formula, symmetry, case, method, remark, result
one carbon atom introduced into the amorphous W64B20N16 structure, -, averaged over cells, r2SCAN on a learned potential's geometries, "a learned potential made the glass; too high, as those sites weren't relaxed in DFT", "median relative site energy vs. the most stable site, other sites only 2.35 eV"
free-standing rutile (P42/mnm) TiO2(110) slab with 6 cation layers, -, "1 Si_Ti in a bare 2×1 cell of 38 Å², dopants in the first cation layer", one-shot HSE06 on r2SCAN+rVV10 orbitals and geometries, not checked against measurements; one-shot gaps come out too wide in this compound; the k-mesh can miss a band edge, dopant-side electron affinity 4.45 eV; far-side electron affinity 4.35 eV; calculated band gap (counting any surface states) 3.94 eV
polar orthorhombic (Pca21) ZrO2 with Mg on 6.25% of the cation sites and Ta on 12.5% of the cation sites, -, "stress-free, one quasi-random Zr26Ta4Mg2O64 cell, uniform polarization reversal with the polar and spacer layers swapping roles", r2SCAN+rVV10, not checked against measurements; the band's highest image may be no saddle; another path to the same state is lower, polarization switching barrier 70.6 meV per formula unit
HfZrO4, P-1, "Ca on Hf's site, an ordered alloy", HSE06, the host's gap may be too narrow, trap level Et − Ev (-2/0) 1.25 eV; trap depth Ec − Et (-2/0) 4.19 eV
silicon, Fd-3m, "ordered Te-for-Si substitution (1 per 16 Si sites), neutral Si15Te supercell, space group R3m, (111)[11-2] shear, all other stress components relaxed", r²SCAN, "the cell distorts with no load, and only one orientation of that was followed; a metastable form, as the cell has a lower one with no load; on a k-mesh that may miss the band edges", "calculated E_LUMO − E_HOMO (shear strain = 10.1%, zero if carrier-doped by the guest) 0.00 eV"
"NiSi thermal ALD (Ni(CH2CHCH2)2 pulse, then SiCl4 pulse, then H2 pulse) on the Ni/Si-terminated (010) face of NiSi, axes b < a < c", -, "doses: 10 Pa for 2 s then 100 Pa for 10 s then 100 Pa for 10 s, with 5 s purges", a mean-field microkinetic model on rev-vdW-DF2 (worse than guessing on published processes), "this model missed its lab check; growth from the precursor alone may be false; the precursor already loosens a ligand as it lands; the model has no sink for the precursor's carbon, so any that stays limits growth; saturation is unsure, as dense layers rebuild the surface; self-limited growth, off the film's composition, with solid C favoured", net Ni GPC at 100 °C 0.77 atoms/nm²; net Si GPC at 100 °C 0.00 atoms/nm²
Mo2N, I41/amd, Pt on N's site, PBEsol on r2SCAN geometries, "not checked against measurements; the host's order may not be its lowest; the perfect host can distort, which makes this less sure", "heat of solution of platinum (references: bulk Pt, N2) 6.37 eV"
AlH3(N(CH3)3) adsorbed on Al-terminated γ-TiAl(110) precovered with 6.6 I per nm², -, 1.37 nm² surface supercell, rev-vdW-DF2, "this method missed its lab check on clean surfaces; the layer rearranges into a higher form than its reference, and a lower one may exist; it may split as it lands; may include a further rebuilding of the surface; it binds differently on the clean surface", "change in adsorbate binding energy from the clean surface (positive = weakened, negative = strengthened) 0.90 eV"